DFT results

Formula, Space group, Case, Method, Remark, Result
interstitial H near the interface of HfO2 on Ge(001), -, "2.3 Å into the Ge from interface 2, the lower (001) face of Ge against HfO2, bonded to 2 Ge at charge +1, bonded to 1 Ge at charge -1", hybrid DFT (HSE06), one site in one model; this method missed its lab check, "isotropic hyperfine coupling constant A_iso of the 73Ge nucleus with the most spin density, charge state 0 -92.6 MHz"
vapor-phase conversion of GaF₃ and SnCl₄ into GaClF₂ and SnCl₃F by exchange of ligands, -, -, PBE0-D3(BJ)//ωB97X-D3(BJ), not checked against measurements, Δ_rH(298 K) -2.0 kJ/mol
adsorbed Au5 cluster on an α-cristobalite SiO₂(101) slab with areal densities of 2.4 nm⁻² for OSi(CH3)3 and 2.4 nm⁻² for OH, -, lowest flat-lying form, r²SCAN+rVV10, may include a change of the surface itself; an atom lies within the surface; the flat form isn't level, "shortest Au-Au distance in the cluster 2.59 Å; shortest bond length to surface H 2.35 Å; Bader charge transfer from the cluster to the support (positive when the cluster loses electrons) -0.04 e; total Hirshfeld spin moment of the cluster 0.8 Bohr magnetons; binding energy of the cluster to the surface, relative to the free cluster in the same frozen geometry (positive if bound) 1.70 eV"
dissociation of adsorbed RuF₅ into RuF₄* and F* on the Ru/Si-terminated (110) surface of CsCl-type RuSi at a H precoverage of 10.3 nm⁻², -, 0.97 nm² cell, harmonic transition-state theory on r²SCAN+rVV10//rev-vdW-DF2, "the same calculation in rev-vdW-DF2 missed its lab check on clean surfaces' barriers; the layer rearranges into a higher form than its reference, and a lower one may exist; it may split as it lands; the barrier may be far too high, as the path may not begin at the reactant's lowest pose; the barrier may be far too high, as the top wasn't joined to the reactant; no saddle, as the path falls straight to the products; may be too fast, as any rise to the separated fragments isn't counted", log10 k_fwd (s⁻¹) at 200 °C 6.3; log10 k_fwd (s⁻¹) at 300 °C 7.1; log10 k_fwd (s⁻¹) at 400 °C 7.8
lone Pt adatom on stepped Pd(111) at the B step (triangular microfacet), -, -, RPBE, "the adatom is metastable, as it's lower once it enters or rearranges the surface; the slab's magnetism may be an artefact", adatom energy at the step bottom relative to the terrace -0.795 eV
"oxygen interstitial defect in a-In-Zn-O, In/Zn = 1/1", -, "Fermi level at the conduction band minimum, against ½O2", HISS, "a learned potential made the glass; not checked against measurements, and a related check on crystals missed", "formation energy standard deviation among defect sites, charge 0 0.15 eV"
monoclinic HfO2, P21/c, "S on O's site next to Y on Hf's site, charge +1, on the O site with 3 Hf at 2.04 to 2.14 Å, atom: Y with 6 O at 2.12 to 2.32 Å and 1 S at 2.71 Å, part of the defect", HSE06 ΔSCF on r²SCAN geometries, "such values missed their lab check, which had only other elements", Y 3d binding energy minus that of yttrium substituting for hafnium in charge state -1 0.84 eV
tetragonal strontium titanate, I4/mcm, "point defect Os_Ti, charge -1, spin 1/2, about C4h symmetry, nucleus: Ti with 6 O at 1.85 to 2.02 Å, 3.87 Å from the atom with the most spin, mean of 2 alike", hybrid DFT (HSE06), not checked against measurements; some of the distortion may be the host's own, e²qQ/h of ⁴⁷Ti -12.1 MHz; η_Q 0.00
GaEt3 adsorbed on bare Cu2O(111), -, "coverage 0.81 per nm², reacted: split into GaC4H10 (on O) and CuC2H5O (with CuO from the surface, unbound), 1 Ga-C bond opened", RPBE-D3//r²SCAN+rVV10, not checked against measurements; other products may be lower, reactive adsorption energy E_ads vs. gas-phase adsorbate (more negative = stronger binding) -3.32 eV
c-indium oxide, -, "point defect Ir_In, charge +3, spin 3/2, on the In site with 6 O at a mean 2.18 Å, about S6 symmetry, nucleus: O with 1 Ir at 1.93 Å and 3 In at 2.27 to 2.38 Å, 1.93 Å from the atom with the most spin, mean of 6 alike", PBEsol on HSE06 geometries, -, ¹⁷O isotropic hyperfine coupling constant -2.32 MHz; uniaxial hyperfine constant b of the oxygen-17 nucleus (A∥ = a + 2b) 4.23 MHz; e²qQ/h for ¹⁷O -3.98 MHz; Voronoi atomic spin population ρ 0.164 electrons
aqueous cleavage of the Si-H bond of Si(OSiH3)3-H (a cluster model of silicon's native oxide) by water (helped by ethylenediamine), -, "3 further explicit waters, etchant at 1 mol/L, associative path", r²SCAN-D4/SMD//B3LYP-D4, this method missed its lab check, "ΔG_RC relative to isolated reactants (T = 25 °C) 25.6 kJ/mol; activation free energy ΔG‡ from the isolated reactants to TS1 at 25 °C (H transfer with formation of the Si-O bond) 53.6 kJ/mol; ΔG(INT) vs. separated reactants (adduct, 25 °C) 16.1 kJ/mol; TS2 free energy referenced to the infinitely separated reactants (Si–H bond rupture and 2-fold H transfer, 25 °C) 39.4 kJ/mol"
one Nb adatom on hydroxyl-covered α-Al₂O₃(0001) with a bridging OH coverage of 15.3 per nm², -, unreacted with the surface, r²SCAN+rVV10, this method missed its lab check; rests on an intact structure that is metastable against reacting with the surface, energy released on adsorbing a free atom from vacuum (positive if exothermic) 1.46 eV
zinc-blende GaAs, F-43m, "B on Ga's site next to a vacancy of Ga, charge -1, spin 1, about Cs symmetry, nucleus: As with 4 Ga at 2.45 to 2.48 Å, 4.07 Å from the atom with the most spin, mean of 2 alike", r²SCAN on HSE06 geometries, -, quadrupole coupling constant e²qQ/h of ⁷⁵As 11.9 MHz; Voronoi atomic spin population ρ 0.042 electrons
Cl-covered Si(111), -, "reaction BH3(g) + Cl* → BH2* + HCl(g) (exchange with a surface group; the two bonds swap partners) at a surface Si atom, 1.15 nm² cell", r²SCAN+rVV10, -, new B-Si bond length in the product 2.01 Å
SiHI₂ on Si-terminated PtSi(011) (cell axes b < a < c) pre-covered with 17.7 Pt/nm², -, 1.58 nm² cell, rev-vdW-DF2, a pose with a barely broken bond is lower; an adsorbed state may be short-lived, net adsorbate charge (Bader partitioning of the electron density) 0.76 e; adsorption-induced work function change -0.29 eV; harmonic ν_max of the adsorbate 2094 cm^-1
Mo–O bond cleavage in MoO₂(OH)-OMoO₂OH (a cluster model of MoO₃) by H₃PO₄ in aqueous solution, -, "3 further explicit waters, etchant at 1 mol/L, a path on which the metal first binds the new group", LC-ωPBE-D3(BJ)/SMD//B3LYP-D4, "this method missed its lab check; the change with temperature is unreliable; the metal has fewer neighbors than in many solids, so may react far more easily than its film; the metal may hold too few waters; ωB97M-V's barriers on metals are below measured ones; forms with a further bridge, which can be much lower, were left out", lg(k/s⁻¹) per bond from Eyring theory at 160 °C and c(etchant) = 1 mol/L 7.1